Simulation summary

the Lu–Ta pair (neutral atoms, isolated) (pair energy minus the sum of the isolated-atom energies, lowest state found) was studied in scalar-relativistic PBE0 (remark: not checked against measurements; lacks spin-orbit coupling, which matters here), where its energy relative to the separated atoms at R = 1.1 Å equals 153.8 eV, its energy relative to the separated atoms at R = 1.2 Å equals 94.98 eV, its energy relative to the separated atoms at R = 1.3 Å equals 59.47 eV, its energy relative to the separated atoms at R = 1.4 Å equals 36.92 eV, its energy relative to the separated atoms at R = 1.5 Å equals 22.37 eV and its energy relative to the separated atoms at R = 1.6 Å equals 13.23 eV.